Calculated properties

thermal ALD of MoSi2 on Si-terminated hexagonal MoSi2(10-11) from MoOCl4, then SiH3CH3, doses: 10 Pa for 2 s then 100 Pa for 10 s, with 5 s purges by a mean-field microkinetic model on r2SCAN+rVV10//rev-vdW-DF2 (worse than guessing on published processes) (remark: this model missed its lab check; some by-products' volatility is assumed; saturation is unsure, as dense layers rebuild the surface; no growth of MoSi2; that may be false, as this functional puts deposition too far uphill; the amount may depend on the film's assumed reach) → net growth per cycle (GPC) of Mo at 300 °C 0.00 atoms/nm², net growth per cycle (GPC) of Si at 300 °C -0.46 atoms/nm²